Q³ α-cristobalite SiO2(101) surface (4.9 SiOH nm⁻²), band of the Si-O stretch of OH bonded to Si (mixed with the bend of OH bonded to Si; motion of the slab's own bonds; one mode per cell) at the reacting site after the step O-MoOCl3* + H2S → O-MoOCl2(SH)* + HCl (earlier: MoOCl4 binds at O-H and loses Cl as HCl), simulation cell of 1.6 nm² by DFT-PBEsol (remark: such values missed their lab check in r2SCAN+rVV10; the product may have lower forms) → ω_harm 924 cm-1
AlN, V_Al-S_N, charge +1, spin 3/2, about Cs symmetry, nucleus: Al with 4 N at 1.88 to 1.90 Å, 1.9 Å from the atom with the most spin, mean of 2 alike by r2SCAN on HSE06 geometries (remark: the ground state is unsure; the isotropic part lacks core polarization) → ²⁷Al isotropic hyperfine coupling constant -8.71 MHz, ²⁷Al anisotropic hyperfine constant b (A∥ = a + 2b) 0.33 MHz
diffusion of the pair of substitutional Ta and a vacancy on Si sites along the (211) twin boundary in C11b WSi2 by DFT-PBEsol (remark: not checked against measurements) → diffusion barrier along [1-20] 3.46 eV, diffusion barrier along [21-5] 3.82 eV, minimum migration barrier over directions, relative to the bulk value 2.05 eV
fragmentation of surface-bound CH2C(CH2)NC(CH2)N into CH2C(CH2)N and CH2CN adsorbates on NiSi(010) (Ni and Si in the terminating layer, unit cell edges b < a < c) by RPBE//rev-vdW-DF2 (remark: not checked against measurements; the surface itself rearranges) → surface reaction energy ΔE, each adsorbate in its own cell -0.25 eV
the reaction SiF4* → SiF3* + F* on Ru/Si-terminated CsCl-type RuSi(110) precovered with 12.3 F per nm², 0.97 nm² cell by r2SCAN+rVV10//rev-vdW-DF2 (remark: the same calculation in rev-vdW-DF2 missed its lab check on clean surfaces' barriers; the layer has a lower arrangement that the search missed; the surface itself rearranges; counts from the reactant's rearranged layer; may include a further rebuilding of the surface) → Ea,app (from the gas-phase reactant) 1.54 eV
amorphous GaZnO_x (Ga/Zn = 1/5), O atom (of a hydroxyl; neighbours Ga at 1.93 Å (which has 4 O), Zn at 2.13 Å (4 O), Zn at 2.19 Å (4 O); H at 0.993 Å; 0.99 Å from the defect) at interstitial H (charge +1; as a hydroxyl; nearest metals Zn at 2.4 Å, Ga at 2.5 Å, Zn at 2.6 Å, Ga at 2.6 Å and Zn at 2.8 Å), broadening of 1 eV, energy axis shifted so the ZnO peak matches experiment by r2SCAN with half a core hole (remark: not checked against measurements; a learned potential made the glass) → X-ray absorption cross section at the single peak of the oxygen K edge 1.66 Mb
self-trapped holes (a peroxide at charge +2) in amorphous Ga-Zn oxide (Ga:Zn = 1:2), on atoms within a few Å of a valence-band-top O site, original O–Zn bonds 1.94/1.95/1.99/2.04 Å, Fermi level at the conduction band minimum, vs the pristine film by DD-PBE0 (remark: a learned potential made the glass; not checked against measurements, and a related check on crystals missed; a single hole may be bound too weakly; one site in one model) → formation energy of the defect in the +1 charge state 3.18 eV
Ge(001)-(2×1):H surface (termination intact outside the sites involved), band of the rock of BH2 bonded to two Ge (mixed with the twist of BH2 bonded to two Ge; one mode per cell) at the reacting site after the step B2H6(g) → BH3* + BH3(g) (at the two atoms of one dimer (bare Ge and bare Ge)), simulation cell of 2.6 nm² by DFT-PBEsol (remark: not checked against measurements; the product may have lower forms) → IR intensity per cell with the field normal to the surface 0.0 km/mol
an extra C atom in amorphous W36Si14N50, in one cell, at the most stable site, with nearby atoms Si 1.83, W 2.09, W 2.15, W 2.31 Å away, without zero-point energy by PBEsol on rescaled r2SCAN geometries (remark: not checked against measurements; the glass itself settled at a site, which makes this unsure; a most stable site has a host atom moved to another place, and a lower one may have been missed; a learned potential made the glass) → E_sol per atom at the most stable site, diamond reference 0.01 eV
4H-SiC, F_i-Sc_Si, 4H polytype, charge -1, spin 1/2, on the quasi-cubic site of Si, about C1 symmetry, nucleus: F with 3 Si at 1.88 to 2.14 Å and 1 Sc at 2.11 Å, part of the defect, 2.21 Å from the atom with the most spin by DD-PBE0 on HSE06 geometries (remark: this charge is never the stable one) → ¹⁹F isotropic hfc constant 35.6 MHz, anisotropic ¹⁹F hyperfine constant b (A∥ = a + 2b) 39.5 MHz, atomic spin population (Voronoi partitioning) 0.022 electrons
amorphous 1:3:2 indium-gallium-zinc oxide, O atom (bonded to 1 In and 2 Ga; 3.75 Å from the defect) at interstitial H (charge +1; as a hydroxyl; nearest metals Ga at 2.4 Å, In at 2.5 Å, In at 2.5 Å, Zn at 2.7 Å and Ga at 2.9 Å) by LAK on r2SCAN geometries (remark: such values missed their lab check; a learned potential made the glass) → ¹⁷O C_Q 4.73 MHz
aqueous cleavage of the Si-H bond of SiH2(NH2)-H (a cluster model of hydrogen-rich nitride or polysilazane) by HF, with 3 extra explicit water molecules and 1 M etchant, via an associative route other than the lowest route identified by PBE0-D3(BJ)/SMD//B3LYP-D4 (remark: this method missed its lab check) → Gibbs free energy of activation ΔG‡ at 25 °C for the greatest climb from the reactants or any previously reached minimum 99.6 kJ mol⁻¹